First-principles data

Within r²SCAN, Pt2SbTe3 (P-3m1, trigonal) is found to have a density of 9.87 g/cm^3, an energy above the lowest-energy combination of other phases of 43 meV atom⁻¹, a cohesive energy of 3.86 eV per atom and a DOS at E_F of 0.33 per eV per atom. Within r²SCAN, Ga7Cu2Co (P4/mnc, tetragonal) is found to have a density of 7.66 g/cm^3, an energy above the lowest-energy combination of other phases of 54 meV atom⁻¹, a cohesive energy of 3.32 eV per atom and a DOS at E_F of 0.27 per eV per atom. FeAlGe (I4mm) was studied in r²SCAN, where its density equals 6.57 g/cm^3, its energy above the lowest-energy combination of other phases equals 122 meV atom⁻¹, its cohesive energy equals 4.09 eV per atom and its DOS at E_F equals 0.23 per eV per atom. Within r²SCAN, Ni7H8 (Fm-3m) is found to have a density of 7.26 g/cm^3, an energy above the lowest-energy combination of other phases of 8 meV atom⁻¹, a cohesive energy of 3.42 eV per atom and a DOS at E_F of 0.29 per eV per atom. Na3Ga3TeO14As2 (P321, trigonal) was studied in GGA-PBEsol, where its density equals 4.36 g/cm^3 and its energy above the lowest-energy combination of other phases equals -6 meV atom⁻¹. Within r²SCAN, Hf2ZnGaGe2 (Immm) is found to have a density of 10.12 g/cm^3, an energy above the lowest-energy combination of other phases of 106 meV atom⁻¹, a cohesive energy of 4.53 eV per atom and a DOS at E_F of 0.26 per eV per atom. Within r²SCAN, Al3BC (R3m, rhombohedral) is found to have a density of 2.83 g/cm^3, an energy above the lowest-energy combination of other phases of 48 meV atom⁻¹ and a cohesive energy of 5.07 eV per atom. Be3Pt2Ni (P-3m1, trigonal) was studied in r²SCAN, where its density equals 12.50 g/cm^3, its energy above the lowest-energy combination of other phases equals 10 meV atom⁻¹, its cohesive energy equals 5.25 eV per atom and its DOS at E_F equals 0.32 per eV per atom. Within r2SCAN+rVV10, ordered Hg0.125Zn0.875Te (F-43m, cubic) is found to have a density of 6.02 g/cm^3, an energy above the lowest-energy combination of other phases of 8 meV atom⁻¹ and a cohesive energy of 2.49 eV per atom. Within r2SCAN+rVV10, Sb20S3F54 (P1) is found to have a density of 4.68 g/cm^3, an energy above the lowest-energy combination of other phases of 22 meV atom⁻¹ and a cohesive energy of 3.78 eV per atom. In experiments on TlGaS2 (C2/c), the density is 5.72 g/cm³ (single crystal, 293 K). Within r²SCAN, monoclinic TlGaS2 (C2/c) is found to have a density of 5.57 g/cm^3, an energy above the lowest-energy combination of other phases of -45 meV atom⁻¹ and a cohesive energy of 3.48 eV per atom. CsNaZr5Ni4Cu2Sn6 (P3m1) was studied in r2SCAN+rVV10, where its density equals 6.54 g/cm^3, its cohesive energy equals 4.80 eV per atom and its DOS at E_F equals 0.24 per eV per atom.